Simulation summary

When Hf5Sc [No. 8] is calculated with r²SCAN, the electrons per atom (filled shells, Sc 3d) is 1.8, the band centre from the Fermi level (filled shells, Sc 3d) is -1.24 eV, the electrons per atom (filled shells, Hf 5d) is 3.1 and the band centre from the Fermi level (filled shells, Hf 5d) is -1.58 eV. We ran r²SCAN on BaNi2Zn9 [I41/amd] and found that its electrons per atom (filled shells, Ba 5p) is 6.0, its band centre from the Fermi level (filled shells, Ba 5p) is -13.25 eV, its electrons per atom (filled shells, Ni 3d) is 9.1, its band centre from the Fermi level (filled shells, Ni 3d) is -1.67 eV, its electrons per atom (filled shells, Zn 3d) is 10 and its band centre from the Fermi level (filled shells, Zn 3d) is -7.42 eV. When Ag(C6H4N2)2(NO3) [No. 5] is calculated with r2SCAN+rVV10, the electrons per atom (filled shells, Ag 4d) is 9.8, the band centre from the valence band top (filled shells, Ag 4d) is -1.85 eV, the electrons per atom (filled shells, C 2p) is 2.4, the band centre from the valence band top (filled shells, C 2p) is -5.67 eV, the electrons per atom (filled shells, O 2p) is 4.5 and the band centre from the valence band top (filled shells, O 2p) is -3.74 eV. When BiAsTe3 [No. 11] is calculated with r2SCAN+rVV10, the electrons per atom (filled shells, As 4p) is 3.0, the band centre from the valence band top (filled shells, As 4p) is -3.95 eV, the electrons per atom (filled shells, Te 5s) is 1.9, the band centre from the valence band top (filled shells, Te 5s) is -10.75 eV, the electrons per atom (filled shells, Te 5p) is 4.2 and the band centre from the valence band top (filled shells, Te 5p) is -2.29 eV. We ran r²SCAN on ZnCuRhSc [No. 216] and found that its electrons per atom (filled shells, Zn 3d) is 10 and its band centre from the Fermi level (filled shells, Zn 3d) is -7.24 eV. When Pu2AcK3Te6 [No. 12] is calculated with r2SCAN+rVV10, the electrons per atom (filled shells, K 3p) is 6.0, the band centre from the valence band top (filled shells, K 3p) is -13.86 eV, the electrons per atom (filled shells, Ac 6d) is 1.9, the electrons per atom (filled shells, Ac 5f) is 0.4, the band centre from the valence band top (filled shells, Ac 5f) is -2.43 eV and the electrons per atom (filled shells, Pu 6d) is 2.0. We ran r²SCAN on Y2CaF8 [No. 12] and found that its electrons per atom (filled shells, Y 4d) is 0.9, its band centre from the valence band top (filled shells, Y 4d) is -2.31 eV, its electrons per atom (filled shells, F 2p) is 5.6 and its band centre from the valence band top (filled shells, F 2p) is -1.44 eV. When PrTeCl [P4/nmm] is calculated with r2SCAN+rVV10, the electrons per atom (filled shells, Pr 5d) is 1.8, the electrons per atom (filled shells, Te 5s) is 1.7, the band centre from the valence band top (filled shells, Te 5s) is -10.29 eV, the electrons per atom (filled shells, Te 5p) is 4.6, the band centre from the valence band top (filled shells, Te 5p) is -1.80 eV and the electrons per atom (filled shells, Cl 3p) is 5.4. When Rh3Mn2V [No. 47] is calculated with r²SCAN, the electrons per atom (filled shells, V 3d) is 3.7, the band centre from the Fermi level (filled shells, V 3d) is -2.32 eV, the electrons per atom (filled shells, Mn 3d) is 5.5, the band centre from the Fermi level (filled shells, Mn 3d) is -3.04 eV, the electrons per atom (filled shells, Rh 4d) is 8.4 and the band centre from the Fermi level (filled shells, Rh 4d) is -2.90 eV. When SnCu2Ba [No. 194] is calculated with r²SCAN, the electrons per atom (filled shells, Sn 5p) is 3.9 and the band centre from the Fermi level (filled shells, Sn 5p) is -2.81 eV. We ran r²SCAN on Sc5NbRu6 [Immm] and found that its electrons per atom (filled shells, Sc 3d) is 1.8, its band centre from the Fermi level (filled shells, Sc 3d) is -1.88 eV, its electrons per atom (filled shells, Nb 4d) is 4.0, its band centre from the Fermi level (filled shells, Nb 4d) is -2.72 eV, its electrons per atom (filled shells, Ru 4d) is 7.5 and its band centre from the Fermi level (filled shells, Ru 4d) is -1.89 eV. When In3Rh4Mn [No. 123] is calculated with r²SCAN, the electrons per atom (filled shells, Mn 3d) is 5.4, the band centre from the Fermi level (filled shells, Mn 3d) is -3.00 eV, the electrons per atom (filled shells, Rh 4d) is 8.5, the band centre from the Fermi level (filled shells, Rh 4d) is -2.44 eV, the electrons per atom (filled shells, In 5s) is 1.0 and the band centre from the Fermi level (filled shells, In 5s) is -6.83 eV. We ran r²SCAN on Nb2Zr4C3As3 [No. 15] and found that its electrons per atom (filled shells, As 4p) is 3.7 and its band centre from the Fermi level (filled shells, As 4p) is -3.06 eV. We ran r²SCAN on Al3Zn2Ca [No. 191] and found that its electrons per atom (filled shells, Zn 3d) is 9.9, its band centre from the Fermi level (filled shells, Zn 3d) is -8.11 eV, its electrons per atom (filled shells, Al 3p) is 2.9 and its band centre from the Fermi level (filled shells, Al 3p) is -3.68 eV. We ran r²SCAN on MnDySi [No. 62] and found that its electrons per atom (filled shells, Dy 5d) is 2.3, its band centre from the Fermi level (filled shells, Dy 5d) is -2.31 eV, its electrons per atom (filled shells, Mn 3d) is 5.6, its band centre from the Fermi level (filled shells, Mn 3d) is -3.04 eV, its electrons per atom (filled shells, Si 3p) is 3.4 and its band centre from the Fermi level (filled shells, Si 3p) is -2.70 eV. When ScK3Si2O7 [No. 194] is calculated with r²SCAN, the electrons per atom (filled shells, O 2p) is 5.2 and the band centre from the valence band top (filled shells, O 2p) is -2.32 eV.